ordered Sr0.5Ca0.5Bi3 in Amm2 | MACE-MPA-0 (machine-learned potential) | Hill shear modulus: 9.84 GPa | isotropic Young's modulus in the Voigt–Reuss–Hill (VRH) scheme: 27.44 GPa | highest Γ-point phonon frequency of the simulation cell: 126.0 1/cm | energy per atom referenced to the P4/mmm atomic arrangement: -0.377 meV atom⁻¹ | ν (Hill average): 0.395 | longitudinal acoustic velocity (polycrystalline average): 2.518 km s⁻¹
CFeLaN in P4/nmm | PET-OMat-S (machine-learned potential) | Hill shear modulus: 67.60 GPa | isotropic Young's modulus in the Voigt–Reuss–Hill (VRH) scheme: 178.9 GPa | elastic stiffness constant C11: 248.9 GPa | elastic stiffness constant C12: 159.1 GPa | elastic stiffness constant C13: 116.8 GPa | elastic stiffness constant C33: 239.2 GPa
Ag2Te2S in C2/m | PET-OMat-S (machine-learned potential) | Hill shear modulus: 7.91 GPa | isotropic Young's modulus in the Voigt–Reuss–Hill (VRH) scheme: 22.29 GPa | ν (Hill average): 0.410 | longitudinal acoustic velocity (polycrystalline average): 2.939 km s⁻¹ | transverse elastic wave velocity in the polycrystal: 1.150 km s⁻¹ | Debye characteristic temperature from elastic data: 127.9 K
ordered Cd0.8Hg0.2S0.6Te0.4 in Cm | MACE-MPA-0 (machine-learned potential) | Hill shear modulus: 14.05 GPa | isotropic Young's modulus in the Voigt–Reuss–Hill (VRH) scheme: 37.88 GPa | ν (Hill average): 0.348 | longitudinal acoustic velocity (polycrystalline average): 3.303 km s⁻¹ | transverse elastic wave velocity in the polycrystal: 1.595 km s⁻¹ | Debye characteristic temperature from elastic data: 171.6 K
Bi2O6Ra in P-31m | PET-MAD-S 1.6 (machine-learned potential) | Hill shear modulus: 37.82 GPa | isotropic Young's modulus in the Voigt–Reuss–Hill (VRH) scheme: 95.89 GPa | elastic stiffness constant C11: 157.2 GPa | elastic stiffness constant C12: 74.49 GPa | elastic stiffness constant C13: 35.76 GPa | elastic stiffness constant C33: 74.53 GPa
CoPdPt2 in P4/mmm | MACE-MPA-0 (machine-learned potential) | Hill shear modulus: 83.54 GPa | isotropic Young's modulus in the Voigt–Reuss–Hill (VRH) scheme: 223.2 GPa | elastic stiffness constant C11: 372.5 GPa | elastic stiffness constant C12: 125.5 GPa | elastic stiffness constant C13: 186.0 GPa | elastic stiffness constant C33: 298.8 GPa
SmHO2 in P21/m | GGA-PBEsol | Hill shear modulus: 45.67 GPa | isotropic Young's modulus in the Voigt–Reuss–Hill (VRH) scheme: 118.8 GPa | largest on-site spin moment: 4.947 μ_B | ν (Hill average): 0.301 | longitudinal acoustic velocity (polycrystalline average): 4.941 km s⁻¹ | transverse elastic wave velocity in the polycrystal: 2.638 km s⁻¹
Hf2PtS6 in P-3m1 | rev-vdW-DF2 | Hill shear modulus: 29.84 GPa | isotropic Young's modulus in the Voigt–Reuss–Hill (VRH) scheme: 72.44 GPa | elastic stiffness constant C11: 156.8 GPa | elastic stiffness constant C12: 35.12 GPa | elastic stiffness constant C13: 12.95 GPa
Si2SnTi5 in I4/mcm | SevenNet-0 (machine-learned potential) | Hill shear modulus: 45.73 GPa | isotropic Young's modulus in the Voigt–Reuss–Hill (VRH) scheme: 120.8 GPa | elastic stiffness constant C11: 197.4 GPa | elastic stiffness constant C12: 77.91 GPa | elastic stiffness constant C13: 86.18 GPa | elastic stiffness constant C33: 131.8 GPa
ordered Sn0.5Ge0.2Si0.3 in Imm2 | MACE-MPA-0 (machine-learned potential) | Hill shear modulus: 17.79 GPa | isotropic Young's modulus in the Voigt–Reuss–Hill (VRH) scheme: 48.18 GPa | ν (Hill average): 0.354 | empirically predicted hardness HV: 2.687 GPa | longitudinal acoustic velocity (polycrystalline average): 4.007 km s⁻¹ | transverse elastic wave velocity in the polycrystal: 1.905 km s⁻¹
Fe5NiPt4 in P4/mmm | EAM (force field) | Hill shear modulus: 52.83 GPa | isotropic Young's modulus in the Voigt–Reuss–Hill (VRH) scheme: 145.3 GPa | elastic stiffness constant C11: 291.6 GPa | elastic stiffness constant C12: 135.8 GPa | elastic stiffness constant C13: 181.8 GPa | elastic stiffness constant C33: 194.7 GPa
Cu2GdO4 in I41/a | MACE-MPA-0 (machine-learned potential) | Hill shear modulus: 52.24 GPa | isotropic Young's modulus in the Voigt–Reuss–Hill (VRH) scheme: 140.3 GPa | elastic stiffness constant C11: 196.8 GPa | elastic stiffness constant C12: 103.6 GPa | elastic stiffness constant C13: 107.9 GPa | elastic stiffness constant C33: 350.0 GPa
Cd2CoHgTe4 in Pmm2 | MACE-MPA-0 (machine-learned potential) | Hill shear modulus: 14.40 GPa | isotropic Young's modulus in the Voigt–Reuss–Hill (VRH) scheme: 38.37 GPa | highest Γ-point phonon frequency of the simulation cell: 178.6 1/cm | ν (Hill average): 0.333 | longitudinal acoustic velocity (polycrystalline average): 3.055 km s⁻¹ | transverse elastic wave velocity in the polycrystal: 1.530 km s⁻¹
C2SiV in P3m1 | MACE-MPA-0 (machine-learned potential) | Hill shear modulus: 73.28 GPa | isotropic Young's modulus in the Voigt–Reuss–Hill (VRH) scheme: 192.3 GPa | elastic stiffness constant C11: 307.3 GPa | elastic stiffness constant C12: 120.6 GPa | elastic stiffness constant C13: 123.0 GPa | elastic stiffness constant C33: 210.1 GPa
HfZrN2O in I4mm | GGA-PBEsol | Hill shear modulus: 40.79 GPa | isotropic Young's modulus in the Voigt–Reuss–Hill (VRH) scheme: 112.8 GPa | elastic stiffness constant C11: 197.4 GPa | elastic stiffness constant C12: 136.1 GPa | elastic stiffness constant C13: 129.4 GPa
At2Hg in I-42d | PET-MAD-S 1.6 (machine-learned potential) | Hill shear modulus: 3.61 GPa | isotropic Young's modulus in the Voigt–Reuss–Hill (VRH) scheme: 9.75 GPa | elastic stiffness constant C11: 13.99 GPa | elastic stiffness constant C12: 9.86 GPa | elastic stiffness constant C13: 9.12 GPa | elastic stiffness constant C33: 13.49 GPa
Ba2BrSb in R-3m, at the lattice parameters of Ba2BiBr | SevenNet-l3i5 (machine-learned potential) | Hill shear modulus: 4.54 GPa | isotropic Young's modulus in the Voigt–Reuss–Hill (VRH) scheme: 11.84 GPa | elastic stiffness constant C11: 39.60 GPa | elastic stiffness constant C12: 16.72 GPa | elastic stiffness constant C13: 12.71 GPa | elastic stiffness constant C33: 6.09 GPa
AsS3Sb3 in P21/m | GGA-PBEsol | Hill shear modulus: 17.09 GPa | isotropic Young's modulus in the Voigt–Reuss–Hill (VRH) scheme: 42.78 GPa | ν (Hill average): 0.252 | longitudinal acoustic velocity (polycrystalline average): 3.201 km s⁻¹ | transverse elastic wave velocity in the polycrystal: 1.844 km s⁻¹ | Debye characteristic temperature from elastic data: 207.6 K
AgCo3Fe in Cmcm | EAM (force field) | Hill shear modulus: 43.66 GPa | isotropic Young's modulus in the Voigt–Reuss–Hill (VRH) scheme: 119.2 GPa | ν (Hill average): 0.365 | longitudinal acoustic velocity (polycrystalline average): 4.794 km s⁻¹ | transverse elastic wave velocity in the polycrystal: 2.213 km s⁻¹ | Debye characteristic temperature from elastic data: 318.2 K
As2Sc4Se3 in C2/m | SevenNet-0 (machine-learned potential) | Hill shear modulus: 26.46 GPa | isotropic Young's modulus in the Voigt–Reuss–Hill (VRH) scheme: 66.59 GPa | ν (Hill average): 0.258 | longitudinal acoustic velocity (polycrystalline average): 4.211 km s⁻¹ | transverse elastic wave velocity in the polycrystal: 2.404 km s⁻¹ | Debye characteristic temperature from elastic data: 280.4 K
C10H6N2Se2 in P-1 | PET-OMAD-S+D3(BJ) (machine-learned potential) | Hill shear modulus: 4.79 GPa | isotropic Young's modulus in the Voigt–Reuss–Hill (VRH) scheme: 12.86 GPa | ν (Hill average): 0.342
Ta5MoSi2 in P-4m2 | PET-OMat-S (machine-learned potential) | Hill shear modulus: 94.56 GPa | isotropic Young's modulus in the Voigt–Reuss–Hill (VRH) scheme: 244.9 GPa | elastic stiffness constant C11: 329.5 GPa | elastic stiffness constant C12: 135.6 GPa | elastic stiffness constant C13: 128.8 GPa | elastic stiffness constant C33: 348.4 GPa
ordered Ga0.25Al0.75P0.25Sb0.75 in R3m | PET-OMAD-S (machine-learned potential) | Hill shear modulus: 27.81 GPa | isotropic Young's modulus in the Voigt–Reuss–Hill (VRH) scheme: 71.27 GPa | elastic stiffness constant C11: 94.21 GPa | elastic stiffness constant C12: 35.17 GPa | elastic stiffness constant C13: 30.43 GPa | elastic stiffness constant C33: 109.4 GPa
Cu3Nb2Ru in P63/mmc, at the lattice parameters of Nb2RuAl3 | PET-OMat-S (machine-learned potential) | Hill shear modulus: 18.47 GPa | isotropic Young's modulus in the Voigt–Reuss–Hill (VRH) scheme: 52.47 GPa | elastic stiffness constant C11: 108.3 GPa | elastic stiffness constant C12: 101.3 GPa | elastic stiffness constant C13: 107.9 GPa | elastic stiffness constant C33: 189.6 GPa